DFT results

bare tungsten(110), reaction [C2H3O2]* + Mo(C6H6)2 → [C2H3O2]Mo(C6H6)* + C6H6 at a full inhibitor layer of acetic acid (bound by AcOH → C2H3O2* + ½ H2; 7.4 per nm²), less one molecule per cell,, 1.48 nm² supercell by r2SCAN+rVV10 (remark: not checked against measurements; a structure isn't fully relaxed) → reaction energy including product desorption, relative to the separated reactants 2.15 eV
H-transfer step from adsorbed CHNHC to the Ru(10-11) surface, CHNHC* → CHNC* + H* by optB88-vdW//rev-vdW-DF2 (remark: not checked against measurements) → ΔE_rxn (species adsorbed separately) -0.07 eV